{"compound": "ZrSnS4", "space_group": "Pmc21", "system": "sheet, 1 layer", "method": "rVV10", "cleavage energy [J/m²]": 0.34}
{"compound": "ScRu2Ge2", "space_group": "I4/mmm, tetragonal", "method": "OFR2", "density of states within about 0.4 eV of the Fermi level [states/eV per atom]": 0.546}
{"compound": "Mg4AuZn3", "space_group": "R-3m", "system": "Pd substituting for Au, 1 in 4", "method": "DFT-LDA", "density of states within about 0.4 eV of the Fermi level [states/eV per atom]": 0.298}
{"compound": "Mn3Ga2Al2(100) surface", "space_group": "C2/m, monoclinic", "system": "8.1 Å thick film", "method": "r²SCAN", "mean distance to the nearest neighbour [Å]": 2.597, "distance between the film's outermost nuclei [Å]": 7.328, "shortest distance between two atoms [Å]": 2.549}
{"compound": "Mn2CoS2O4", "space_group": "Cm", "method": "HSE12s", "calculated band gap [eV]": 0.00}
{"compound": "Sn2Se3", "space_group": "P-3m1, trigonal", "system": "two-dimensional (2D) nanosheet, N = 2 layers", "method": "DFT-LDA", "density of states within about 0.2 eV of the Fermi level [states/eV per atom]": 0.415}
{"compound": "YRh2B2C(100) surface", "space_group": "I4/mmm, tetragonal", "system": "3.7 Å thick film", "method": "r²SCAN", "mean distance to the nearest neighbour [Å]": 1.832, "distance between the film's outermost nuclei [Å]": 1.923, "shortest distance between two atoms [Å]": 1.478}
{"compound": "CoPtCu", "space_group": "P4mm", "system": "(110) surface, 5.7 Å film", "method": "WC", "remark": "doubtful: it includes the strain energy of another functional's geometry", "surface energy [J/m²]": 2.48}
{"compound": "W2IrPt(110) surface", "space_group": "P4/mmm, tetragonal", "system": "7.7 Å thick film", "method": "GGA-PBEsol", "work function [eV]": 4.84}
{"compound": "CdSiPAs", "space_group": "Cc, monoclinic", "method": "GGA-PBEsol", "hole mass (harmonic mean over directions) [m_e]": 0.184, "shear modulus (Hill average) [GPa]": 36.18, "Young's modulus (Hill average) [GPa]": 93.44, "Poisson's ratio (Hill average)": 0.291, "longitudinal speed of sound in a polycrystal [km/s]": 5.167}
{"compound": "Ba3Sr2Pt", "system": "(100) film, about 9 Å thick (on the ordered crystal's own axes), with La for the outermost Ba", "method": "GGA-PBEsol", "density of states within about 0.2 eV of the Fermi level [states/eV per atom]": 1.544}
{"compound": "Fe3Co4Pt2Ni", "space_group": "P4mm", "system": "neutral Co vacancy (site 4 of 4), 40-atom cell", "method": "r²SCAN", "density of states within about 0.4 eV of the Fermi level [states/eV per atom]": 0.535, "spin polarisation near the Fermi level [%]": -52.86, "net spin moment of the cell [μB]": 70.17, "largest spin moment on one atom [μB]": 3.125}